{"formula": "α-Al2O3", "sg": "R-3c", "case": "interstitial Fe, charge +3, 1 unpaired electron, no free-carrier scattering, averaged over directions", "xc": "r2SCAN + T-matrix and Boltzmann transport", "remark": "this method missed its lab check on dopants that give free carriers; the defect's scattering is probably a little low; leaves out scattering by the defect's spin or reorientation", "threshold defect concentration (lowering the lattice thermal conductivity at 300 K by 10%) [cm⁻³]": 2.4e+19, "threshold defect concentration (lowering the lattice thermal conductivity at 300 K by 50%) [cm⁻³]": 3.7e+20}
{"formula": "GaN", "case": "platinum substitutional on gallium, charge -1, 2 unpaired electrons, no free-carrier scattering, averaged over directions", "xc": "r2SCAN + T-matrix and Boltzmann transport", "remark": "this method missed its lab check on dopants that give free carriers; the defect's scattering is probably a little low; leaves out scattering by the defect's spin or reorientation", "threshold defect concentration (lowering the lattice thermal conductivity at 300 K by 10%) [cm⁻³]": 1.2e+18, "threshold defect concentration (lowering the lattice thermal conductivity at 300 K by 50%) [cm⁻³]": 2.6e+19}